Simulation summary

According to r²SCAN, CaZn3Ge2 (space group C2/m) has a C_abs/V of a small sphere in water (400–700 nm) of 8.9 μm²/μm³ and a C_abs/V of a small sphere in water (700–1350 nm) of 3.9 μm²/μm³.

At the r²SCAN level, Al3PtPd3Ge (space group R3) shows a C_abs/V of a small sphere in water (400–700 nm) of 14 μm²/μm³ and a C_abs/V of a small sphere in water (700–1350 nm) of 4.2 μm²/μm³.

At the r2SCAN+rVV10 level, PaRbPo3 (space group P63/mmc) shows a C_abs/V of a small sphere in water (400–700 nm) of 14 μm²/μm³ and a C_abs/V of a small sphere in water (700–1350 nm) of 4.1 μm²/μm³.

According to r²SCAN, A15 IrTi3 has a C_abs/V of a small sphere in water (400–700 nm) of 15 μm²/μm³ and a C_abs/V of a small sphere in water (700–1350 nm) of 4.0 μm²/μm³.

At the r²SCAN level, Ru2TaMg (space group Fm-3m) shows a C_abs/V of a small sphere in water (400–700 nm) of 8.5 μm²/μm³ and a C_abs/V of a small sphere in water (700–1350 nm) of 6.8 μm²/μm³.

According to r²SCAN, ZnAg3Ca4 (space group Pmm2) has a C_abs/V of a small sphere in water (400–700 nm) of 40 μm²/μm³ and a C_abs/V of a small sphere in water (700–1350 nm) of 4.9 μm²/μm³.

According to r²SCAN, Sn4PtPd5 (space group Immm) has a C_abs/V of a small sphere in water (400–700 nm) of 18 μm²/μm³ and a C_abs/V of a small sphere in water (700–1350 nm) of 6.2 μm²/μm³.

At the r²SCAN level, MgCoGe (space group P4/nmm) shows a C_abs/V of a small sphere in water (400–700 nm) of 18 μm²/μm³ and a C_abs/V of a small sphere in water (700–1350 nm) of 7.3 μm²/μm³.

According to r²SCAN, SnRh6Sc5 (space group Cmmm) has a C_abs/V of a small sphere in water (400–700 nm) of 18 μm²/μm³ and a C_abs/V of a small sphere in water (700–1350 nm) of 6.3 μm²/μm³.

At the r²SCAN level, V3Ta2C4 (space group C2/m) shows a C_abs/V of a small sphere in water (400–700 nm) of 13 μm²/μm³ and a C_abs/V of a small sphere in water (700–1350 nm) of 5.1 μm²/μm³.

At the r²SCAN level, AuAg4Ca (space group F-43m) shows a C_abs/V of a small sphere in water (400–700 nm) of 34 μm²/μm³ and a C_abs/V of a small sphere in water (700–1350 nm) of 3.7 μm²/μm³.

At the r²SCAN level, Co4ZrY (space group F-43m) shows a C_abs/V of a small sphere in water (400–700 nm) of 11 μm²/μm³ and a C_abs/V of a small sphere in water (700–1350 nm) of 3.4 μm²/μm³.

At the r²SCAN level, Al3Ir2Ca2 (space group C2/m) shows a C_abs/V of a small sphere in water (400–700 nm) of 21 μm²/μm³ and a C_abs/V of a small sphere in water (700–1350 nm) of 6.4 μm²/μm³.

At the r²SCAN level, CaPdAl (space group P-62m) shows a C_abs/V of a small sphere in water (400–700 nm) of 29 μm²/μm³ and a C_abs/V of a small sphere in water (700–1350 nm) of 5.3 μm²/μm³.

At the r²SCAN level, Nb3NiB7 (space group Cmcm) shows a C_abs/V of a small sphere in water (400–700 nm) of 15 μm²/μm³ and a C_abs/V of a small sphere in water (700–1350 nm) of 4.1 μm²/μm³.

According to r²SCAN, Ca4CuIn3 (space group P4/mmm) has a C_abs/V of a small sphere in water (400–700 nm) of 29 μm²/μm³ and a C_abs/V of a small sphere in water (700–1350 nm) of 6.0 μm²/μm³.